According to DD-RSH-CAM, interstitial Si in B-Nb2O5 (C2/c) (remark: a lower state may be missing; a less sure level; this method missed its lab check on levels) has a FWHM at 300 K of the luminescence from hole capture by a centre of charge +3 of 0.76 eV.
At the r2SCAN with semicore states level, an O atom (bonded to 3 In at 2.06 to 2.09 Å) in a-InGaZnO (In:Ga:Zn = 4:1:1) (defect-free, melt-quenched sample 3) (remark: such values missed their lab check; a learned potential made the glass) shows a ¹⁷O quadrupole coupling constant (C_Q) of 5.11 MHz.
According to PBEsol ΔSCF on r2SCAN geometries, the (C_O–N_O) defect complex in baddeleyite (ZrO2) (charge +1, on the O site with 3 Zr at 2.05 to 2.16 Å, atom: Zr with 5 O at 2.11 to 2.18 Å, 1 N at 2.15 Å and 1 C at 2.34 Å, 2.2 Å from the defect) (remark: such values missed their lab check, which had only other elements; less sure, as charge may have moved towards the hole) has a change in zirconium 3d binding energy from its perfect-crystal value of -0.55 eV.
According to harmonic transition-state theory on optB88-vdW//rev-vdW-DF2, I loss from cyclo[C(CH2CH3)(SiI3)CHCHCHCH]* to the surface, giving cyclo[C(CH2CH3)(SiI2)CHCHCHCH]* + I*, on Ni/Si-terminated NiSi(111) (remark: the same calculation in rev-vdW-DF2 missed its lab check on barriers; the barrier may be too low, as DFT didn't follow the whole path) has a log10(k_f/s⁻¹) at 200 °C of 8.1, a log10(k_f/s⁻¹) at 300 °C of 9.1, a log10(k_f/s⁻¹) at 400 °C of 9.8, a log10 of the reverse rate coefficient in s⁻¹ per surface site at 300 °C, for unit coverages of the reacting species of -6.6 and a log10 γ at 300 °C, γ = reaction probability per gas-surface collision of 0.0.
According to r²SCAN, an O atom (bonded to 3 In and 1 Zn; 3.16 Å from the defect) at an O vacancy (charge 0; the missing O was bonded to 1 In and 3 Zn; nearest metals In at 1.5 Å, Zn at 1.5 Å, Zn at 2.4 Å, Zn at 2.9 Å and In at 3.5 Å) in a-InGaZnO (In:Ga:Zn = 5:1:6) (remark: not checked against measurements; a learned potential made the glass; it may ionize in a larger cell; with the core hole its sign may differ) has an O 1s binding energy shift in the initial-state approximation, relative to the O mean in the pristine film of 0.38 eV and a defect-induced initial-state shift in the O 1s binding energy of the same atom of -0.03 eV.
At the DLPNO-CCSD(T)/CBS//B3LYP-D4 plus ωB97M-V/SMD solvation level, the aqueous cleavage of the Si-O bond of Si(OH)3-OH by H2O2 (keeping its O-O bond) (3 additional explicit water molecules, 1 M etchant, associative mechanism) (remark: this method missed its lab check; in ωB97M-V/SMD it lies below a neighboring minimum, so is no barrier from that side) shows a Gibbs free energy of the first transition state (Si-O bond formation and H transfer) relative to the separated reactants at 25 °C of 81.3 kJ mol⁻¹ and a relative Gibbs energy of TS2 (hydrogen transfer, 25 °C, separated reactants as zero) of 79.6 kJ mol⁻¹.
According to harmonic transition-state theory on r2SCAN+rVV10//rev-vdW-DF2, the dissociation of adsorbed CH3CH2I into adsorbed C2H5 and I on Co(0001) (remark: the same calculation in rev-vdW-DF2 missed its lab check on barriers; the barrier may be too low, as DFT didn't follow the whole path) has a log10(k_f/s⁻¹) at 200 °C of 12.4, a log10(k_f/s⁻¹) at 300 °C of 12.5, a log10(k_f/s⁻¹) at 400 °C of 12.7, a log10 of the reverse rate coefficient in s⁻¹ per surface site at 300 °C, for unit coverages of the reacting species of -1.4 and a log10 γ at 300 °C, γ = reaction probability per gas-surface collision of 0.0.
According to transition-state theory on rev-vdW-DF2//r2SCAN+rVV10, the etch step *RuF4 + *F → RuF5(g) (the Ru is an adatom, and takes F from the terrace) on Ru(0001) bearing 8.9 terrace F per nm² (1.01 nm² surface cell) (remark: not checked against measurements; its electronic state is in doubt; the products lie above the transition state) has a log10 of the rate constant of crossing the barrier in s⁻¹ from the start of the path, 25 °C of 5.2, a log10 of the rate constant of crossing the barrier in s⁻¹ from the start of the path, 250 °C of 8.7 and a log10 of the rate constant of crossing the barrier in s⁻¹ from the start of the path, 600 °C of 10.5.
According to DD-PBE0 on HSE06 geometries, O_N in sinoite (Si2N2O) (charge 0, spin 1/2, about C1 symmetry, nucleus: N with 3 Si at 1.73 to 1.74 Å, 2.67 Å from the atom with the most spin) (remark: this charge is never the stable one) has an isotropic hyperfine parameter A_iso of ¹⁴N of 8.61 MHz, a dipolar hyperfine coupling T of ¹⁴N (A∥ = A_iso + 2T) of 2.54 MHz, a quadrupolar coupling constant C_Q for nitrogen-14 of -2.01 MHz and a site spin magnetisation (Voronoi-cell integration) of 0.057 electrons.
At the ωB97M-V/SMD//B3LYP-D4 level, the formation of V(O)Cl(OH)2 and V(O)(OH)3 from HCl and V(O)(OH)2(OV(O)(OH)2) in an aqueous medium (1 molar in pure water, molecules treated as undissociated, explicit solvent omitted) (remark: checked against only a few measurements) shows a Gibbs free energy change for the reaction at 25 °C of -18.6 kJ mol⁻¹ and an electronic reaction energy ΔE of -17.8 kJ mol⁻¹.
According to DFT-LDA, anatase-phase TiO2 in which 1 Y and 1 Ta replace Ti atoms in a cell of 16 formula units (lowest-energy config. found, stress σ = 0) (remark: the same calculation in r2SCAN+rVV10 missed its lab check; the rutile cell can't hold a distortion that may lower it; these methods wrongly put other TiO2 phases below rutile) has a ΔE vs. rutile of -21.8 meV per formula unit.
At the ωB97M-V/SMD//B3LYP-D4 level, the aqueous oxidation of the Ge-Ge bond of GeH(GeH3)(SiH3)-GeH3 (a cluster model of SiGe) by HO2⁻ (3 additional explicit water molecules, 1 M etchant, single-step oxidation) (remark: this method missed its lab check; probably too high, as this functional overestimates saddles with a long O-O bond; ωB97M-V's barriers for Ge and SiGe are far above those from measured etch rates) shows a largest free energy barrier at 25 °C measured from the reactants or any preceding minimum of 122.4 kJ mol⁻¹, a lg(k/s⁻¹) per bond from Eyring theory at 25 °C and c(etchant) = 1 mol/L of -8.6 and a log_10 of the per-bond second-order Eyring rate constant (M⁻¹ s⁻¹) at 25 °C in the dilute limit of -8.6.